Computed values

Compound & Symmetry & Functional & Result \\
\hline
hexagonal Zr₄InBiN₂ & P-6m2 & DFT-r2SCAN & first-neighbor distance r(Zr–N) 2.27 angstrom; first-neighbor distance r(Zr–Bi) 3.08 angstrom; first-neighbor distance r(Zr–In) 3.13 angstrom \\
Zn2Sn2SbAs3 & C2 & r2SCAN+rVV10 & electron density-of-states effective mass 0.023 m_0; conduction band effective density of states Nc at 300 K 8.7e+16 cm^-3; E_CB2 − E_CB1 1.04 eV; effective hole mass 0.22 m_0; hole DOS mass mdh 0.45 m_0; valence-band effective DOS at 300 K 7.6e+18 cm^-3 \\